Simulation summary

crystal & case & method & valence band maximum below the vacuum level [eV] \\
\hline
MoSe₂ (molybdenum(IV) selenide) & nanosheet, +2% in-plane biaxial strain & r²SCAN & 5.63 \\
AlPN₂ & nanosheet, +1.6% in-plane biaxial strain & PBE+D4 & 5.79 \\